HCl on Al-terminated theta-phase CuAl$_{2}$(001) with a preadsorbed hydrogen density of 19.2 × 10¹⁴ atoms/cm², 1.46 nm² cell | r2SCAN+rVV10//rev-vdW-DF2 (remark: the same calculation in rev-vdW-DF2 missed its lab check on clean surfaces; an adsorbed state may be short-lived) | change in adsorption energy relative to the clean surface (positive = weaker binding) 0.08 eV
GaAlAs2 (P-4m2) with Be on 6.25% of the Ga sites (6.8×10²⁰ cm⁻³), ordered alloy, periodic array of neutral dopants, at the undoped r2SCAN lattice, no spin-orbit coupling | LAK on r2SCAN geometries (remark: not checked against measurements) | energy of the zone-centre electron valley measured from the conduction-band edge, without doping 0.143 eV | doping-induced shift of the Γ valley relative to the conduction band edge 0.003 eV | E$_{c}$(0.94 of Γ→M) − E$_{CBM}$ in the undoped host 0.248 eV | shift on doping of the conduction valley located 0.94 of the way from Γ to M relative to the conduction band minimum -0.003 eV
Si-Si bond cleavage in SiH(SiH$_{3}$)$_{2}$-SiH$_{3}$ (a cluster model of silicon) by F⁻ in aqueous solution, 4 further explicit waters, etchant at 1 mol/L, associative path | PBE0-D3(BJ)/SMD//B3LYP-D4 (remark: this method missed its lab check) | largest free energy barrier at 25 °C measured from the reactants or any preceding minimum 119.1 kJ mol⁻¹ | decadic logarithm of the Eyring–Polanyi rate per bond in s⁻¹ at 25 °C with etchant at 1 mol dm⁻³ -8.1
α-quartz SiO$_{2}$, tin–magnesium complex ($\mathrm{Sn_{Si}}$–$\mathrm{Mg_{Si}}$), charge -1, spin 1/2, about C1 symmetry, nucleus: Si with 4 O at 1.60 to 1.63 Å, 3.37 Å from the atom with the most spin | r2SCAN on HSE06 geometries (remark: HSE06, which gave the structure, may spread the hole too far; the isotropic part lacks core polarization) | Fermi-contact hyperfine coupling a for silicon-29 15.8 MHz | ²⁹Si dipolar hyperfine coupling T (A∥ = a$_{iso}$ + 2T) -1.75 MHz
gaseous OsBr3, name: osmium tribromide | binary-encounter-Bethe (BEB) theory on G0W0 levels//ωB97X-D3(BJ) (remark: not checked against measurements) | k$_{iz}$ (Maxwellian, T$_{e}$ = 2 eV) 7.2e-16 m³/s | k$_{iz}$ (Maxwellian, T$_{e}$ = 3 eV) 5.5e-15 m³/s | k$_{iz}$ (Maxwellian, T$_{e}$ = 5 eV) 3.3e-14 m³/s | k$_{iz}$ (Maxwellian, T$_{e}$ = 10 eV) 1.5e-13 m³/s
clean Ge(001)-2×1, band of the wag of SiH2 bonded to C and Ge (mixed with the rock of CH3 bonded to Si; Si-C stretch of CH3 bonded to Si; one mode per cell) at the reacting site after the step SiH3CH3(g) → SiH2CH3* + H* (at the two atoms of one dimer (bare Ge and bare Ge)), 2.6 nm² cell | r2SCAN+rVV10 (remark: the product may have lower forms) | band composition (share of the assigned motion) 44 %
bare hexagonal La2O3(0001), ordered monolayer of the amine C12H27N (R-NH2 → RNH2*, R = dodecyl), 3.74 molecules per nm², 2 per cell | BEEF-vdW on rev-vdW-DF2 geometries (remark: not checked against measurements) | grafting energy per molecule from the vapour onto the ungrafted surface (favourable when negative) -1.18 eV
In-Ga-Zn oxide (amorphous, 1:4:1 metal atomic ratio), O atom (bonded to 1 In and 2 Ga; to 1 In and 3 Ga without the defect; 2.90 Å from the defect) at an O vacancy holding two H (charge 0; as two H on metals; the missing O was bonded to 1 In, 1 Ga and 1 Zn; nearest metals Ga at 1.7 Å, Zn at 2.1 Å, In at 2.3 Å, Ga at 3.3 Å and Ga at 3.7 Å) | HSE06 on r2SCAN geometries (remark: such values missed their lab check; a learned potential made the glass) | ¹⁷O NMR quadrupolar coupling parameter C_Q 3.22 MHz
extra Ag atom in amorphous SiO$_{2}$ with one OH group per six Si, charge +1, mean over cells' lowest sites | r2SCAN (remark: the glass is a bond-switching model) | QTAIM charge of Ag 0.75 e | net spin moment 0.0 μB
Si cluster model Si(OH)$_{3}$-SiH$_{2}$F undergoing Si-Si oxidation by aqueous peroxyacetic acid, 3 further explicit waters, etchant at 1 mol/L, multistep oxidation | ωB97M-V/SMD//B3LYP-D4 (remark: this method missed its lab check) | electronic energy ΔE of the prereaction complex referenced to the free reactants -47.2 kJ mol⁻¹ | electronic energy of the first transition state (Si–O bond formation with hydrogen transfer) with respect to the isolated reactants -31.1 kJ mol⁻¹ | bond-intact intermediate electronic energy relative to separated reactants -35.7 kJ mol⁻¹ | electronic energy of the second transition state relative to the separated reactants (Si-O forms, Si-Si breaks and O-O breaks) -11.2 kJ/mol | electronic energy ΔE of the product complex referenced to the free reactants -645.4 kJ mol⁻¹
InMe3 adsorbed on GaAs(110), with one OH on each top Ga and one H on each top As, coverage 0.74 per nm², intact | r2SCAN+rVV10 (remark: the surface is metastable, as it has a lower form; at best metastable, as a reacted form is lower in r2SCAN+rVV10) | d$_{min}$(In_ads-O_surf) 2.31 Å | largest-magnitude change in In-C bond length on adsorption (signed) 0.029 Å
monoclinic ZrO$_{2}$ (No. 14), gold substitutional on zirconium ($\mathrm{Au_{Zr}}$), net spin 1 μB at charge +2 and 0 μB at charge +1, in a metastable form at charge +1 | DD-r2SCAN (remark: the host itself traps this carrier about as well) | charge-state transition level (+2/+1) referenced to the VBM 0.78 eV | charge-state transition level (+2/+1) under the CBM 5.23 eV
monoclinic HfO$_{2}$ with a fluorinated (001) face carrying bridging fluorine at an areal density of 7.6 nm⁻², surface Hf atom (bonded to 4 O and 2 F, and to O of the adsorbate; 1.0 Å below the adsorbate-free surface's top heavy atom; one of 2 alike) beside reacted Si(OEt)4 (split into C6H15O3Si (on Hf and O) and C2H5O (on Hf)), coverage 0.95 per nm² | PBEsol ΔSCF on r2SCAN+rVV10 geometries (remark: its lab check passed, but had no case like this; one of several forms of this termination; the surface is metastable, as it has a lower form; its calibration, in a metal, may not carry over; other products may be lower; less sure for a transition metal in a compound) | Hf 4f7/2 core-level binding energy (CLBE, from the surface's pre-adsorption vacuum level, aligned to one measured peak) 22.35 eV
shorted parallel-plate capacitor made of (0001)-oriented WZ Al$_{0.67}$Sc$_{0.33}$N and (111)-oriented, titanium-terminated TiN electrodes, 8 cation planes thick, ordered alloy with zigzag chains of the rarer cation, rock-salt TiN strained to fit the film, abrupt single-domain model, with W in place of the metal of the electrode's first plane at its top interface, polarized toward the top interface | r2SCAN+rVV10 (remark: not checked against measurements; the electrode is strained by up to 5.6%; an electrode reconstructed) | P$_{⊥}$ (E = 0, mid-film structure, vs. layered hexagonal) 110.7 μC/cm2 | D at the film center 112.9 μC/cm2 | strain normal to the interface at the film's mid-thickness, taking bulk with the same in-plane lattice as zero 0.6 %
TiN(001)/m-HfO$_{2}$(010)/TiN(001) stack with 7.5 extra O atoms per nm², Ti atom (bonded to 5 N at 2.08 to 2.17 Å and 1 O at 2.09 Å; bonded to the added O; 4.4 Å into the electrode from the electrode's other outer plane) at interstitial O (2.4 Å into the electrode from the electrode's outer plane) in a stack | LAK ΔSCF on r2SCAN geometries (remark: atoms' shifts narrowly missed their lab check; one small model of the interface; includes a wider rearrangement of the stack) | Ti 2p3/2 core-electron binding energy (CEBE) from the Fermi level, with one-line calibration to experiment 455.00 eV | ΔE$_{B}$(Ti 2p) relative to the electrode-interior average without the defect -0.02 eV
clean (110) surface of InAs, reaction Te(C2H5)2(g) → TeC2H5* + C2H5* (dissociative adsorption; TeC2H5 goes to the In atom and C2H5 to the As atom) at two bonded surface atoms (bare In and bare As), 1.57 nm² cell | r2SCAN+rVV10 | q$_{Bader}$ of the reacting As atom at the TS -0.67 e | q$_{Bader}$ of the reacting In atom at the TS 0.77 e | q$_{Bader}$ of the reacting Te atom at the TS 0.01 e | q$_{Bader}$ of the reacting C atom at the TS -0.09 e